{"compound": "TaMo2", "space_group": "P4/nmm", "method": "r²SCAN", "formation energy [eV/atom]": -0.11}
{"compound": "NiAs-type aluminium phosphide", "space_group": "P63/mmc", "system": "under an applied pressure of 2 GPa", "method": "HSE12s", "remark": "without LO-TO splitting", "highest zone-center phonon frequency [cm-1]": 476}
{"compound": "Sr4O2I3Br", "space_group": "Cm", "method": "r²SCAN", "formation energy [eV/atom]": -2.56}
{"compound": "Na2LiN9", "space_group": "C2/m", "method": "LDA", "calculated smallest direct gap [eV]": 3.990}
{"compound": "LiYAuAl", "space_group": "F-43m", "method": "r²SCAN", "mean lattice thermal conductivity at 300 K [W/(m K)]": 3.798, "mean lattice thermal conductivity at 300 K with a single isotope of each element [W/(m K)]": 3.815}
{"compound": "SiSe2", "space_group": "I4/mcm", "method": "LDA", "remark": "doubtful: it includes the strain energy of another functional's geometry", "energy relative to the I-42d structure [meV/atom]": 30.70}
{"compound": "AgHg2GaS4", "space_group": "I-42m", "system": "+1% (001) biaxial strain", "method": "LDA", "remark": "without LO-TO splitting", "highest zone-center phonon frequency [cm-1]": 339}
{"compound": "CaPd3B", "space_group": "P4mm", "system": "+4.5% shear strain between [001] and [110]", "method": "AM05", "density of states within about 0.2 eV of the Fermi level [states/eV per atom]": 0.389, "energy relative to the unstrained cell [meV/atom]": 0.657, "shear stress [GPa]": 0.329}
{"compound": "CuAu3F8", "space_group": "C2/m", "method": "rVV10", "bulk modulus [GPa]": 46}
{"compound": "Sc2Zn", "space_group": "I4/mmm", "method": "GGA-PBEsol", "formation energy [eV/atom]": -0.22}
{"compound": "chalcopyrite-type CuPN2", "method": "LDA", "calculated band gap [eV]": 1.83}
{"compound": "Zr3S4Te2", "space_group": "P-3m1", "system": "-1% biaxial strain in the (0001) plane", "method": "r2SCAN+rVV10", "lattice constant a [Å]": 3.730, "lattice constant c [Å]": 18.75, "density [g/cm³]": 4.830, "mean distance to the nearest neighbour [Å]": 2.632, "shortest distance from Te to its first shell of neighbours [Å]": 2.900, "longest distance from Te to its first shell of neighbours [Å]": 2.900}